Computed values

Task: estimate the PET-OMAD-S (machine-learned potential) result for the (10-10) surface of alpha-disodium disulfide (P-62m, No. 189) (film thickness 11.0 Å).
Answer: surface energy γ 0.5 J m-2

Task: estimate the PBEsol+D3(BJ) result for the (11-20) surface of ordered Mg0.5Zn0.5O (P3m1, No. 156) (film thickness 9.8 Å).
Answer: surface energy γ 1.8 J m-2

Q: What does PET-OMat-S (machine-learned potential) give for the (010) surface of ordered NiGe0.5Si0.5 (Pmc2_1, No. 26) (film thickness 5.6 Å)?
A: The surface energy γ is 1.8 J m-2.

Task: estimate the DFT-r2SCAN result for the (110) surface of barium tungsten oxide (I4_1/amd, No. 141) (film thickness 5.7 Å).
Answer: surface energy γ 0.4 J m-2

Task: estimate the PET-OMat-S (machine-learned potential) result for the (001) surface of MnFe2Co2 (C2/m, No. 12) (film thickness 13.6 Å).
Answer: surface energy γ 2.7 J m-2

Q: What does DFT-r2SCAN give for the (100) surface of PbSn4Se5 (I4/mmm, No. 139) (film thickness 6.5 Å) (remark: doubtful: it includes the strain energy of another functional's geometry)?
A: The surface energy γ is 0.5 J m-2.

Task: estimate the DFT-PBEsol result for the (010) surface of CaMgF4 (Cmmm, No. 65) (film thickness 10.7 Å) (remark: doubtful: it includes the strain energy of another functional's geometry).
Answer: surface energy γ 0.5 J m-2

Task: estimate the DFT-r2SCAN result for the (0001) surface of Li3Ga2 (R-3m) (18.4 Å film) (remark: doubtful: it includes the strain energy of another functional's geometry).
Answer: surface energy γ 2.0 J m-2

Task: estimate the PET-OMat-S (machine-learned potential) result for the (001) surface of HfZrN2 (I41/amd) (9.0 Å film).
Answer: surface energy γ 1.2 J m-2

Q: What does DFT-r2SCAN give for the (010) surface of InGaAlAs3 (Imm2, No. 44) (film thickness 10.3 Å)?
A: The surface energy γ is 0.7 J m-2.

Task: estimate the EAM (force field) result for the (11-20) surface of L11 PtAg (film thickness 5.6 Å).
Answer: surface energy γ 1.8 J m-2

Q: What does SevenNet-0 (machine-learned potential) give for the (100) surface of RuPd2NiGe2 (P4/nmm) (5.5 Å film)?
A: The surface energy γ is 1.4 J m-2.

Task: estimate the DFT (LDA) result for the (10-10) surface of Pb2SnSeTe2 (P-3m1, No. 164) (film thickness 15.7 Å).
Answer: surface energy γ 0.5 J m-2

Task: estimate the revTPSS result for the (001) surface of NaO3Cl (P21/m) (6.2 Å film) (remark: doubtful: it includes the strain energy of another functional's geometry).
Answer: surface energy γ 0.1 J m-2

Q: What does DFT (LDA) give for the (100) surface of C11b Cr2Al (I4/mmm) (4.4 Å film) (remark: doubtful: it includes the strain energy of another functional's geometry)?
A: The surface energy γ is 3.6 J m-2.

Task: estimate the vdW-DF-C09 result for the (11-20) surface of Y2In (P6_3/mmc, No. 194) (film thickness 5.3 Å).
Answer: surface energy γ 1.2 J m-2

Task: estimate the PET-MAD-S 1.6 (machine-learned potential) result for the (11-20) surface of Zr2CN (R-3m, No. 166) (film thickness 6.5 Å).
Answer: surface energy γ 3.1 J m-2

Task: estimate the DFT (LDA) result for the (110) surface of zinc-blende gallium mononitride (film thickness 9.7 Å) (remark: doubtful: it includes the strain energy of another functional's geometry).
Answer: surface energy γ 2.1 J m-2

Q: What does SevenNet-0 (machine-learned potential) give for the (0001) surface of dipotassium monoxide (P-3, No. 147) (film thickness 9.1 Å)?
A: The surface energy γ is -0.1 J m-2.

Q: What does DFT-PBE give for the (101) surface of LaMn2Si2 (I4/mmm) (11.3 Å film)?
A: The surface energy γ is 1.7 J m-2.

Q: What does DFT-PBEsol give for the (11-20) surface of AlBP2 (P3m1, No. 156) (film thickness 13.9 Å)?
A: The surface energy γ is 0.5 J m-2.

Q: What does EAM (force field) give for the (100) surface of TiAg (P4/nmm, No. 129) (film thickness 8.5 Å)?
A: The surface energy γ is 1.3 J m-2.

Q: What does PET-OMAD-S (machine-learned potential) give for the (110) surface of B2 LaHg (film thickness 11.1 Å)?
A: The surface energy γ is 0.6 J m-2.

Q: What does r²SCAN+D3(BJ) give for the (110) surface of zinc-blende boron monophosphide (film thickness 6.4 Å) (remark: doubtful: it includes the strain energy of another functional's geometry)?
A: The surface energy γ is 2.3 J m-2.